## ordered Hf0.5Ti0.5N (R-3m, #166)
DFT-r2SCAN results
volume: 11 Å³ per atom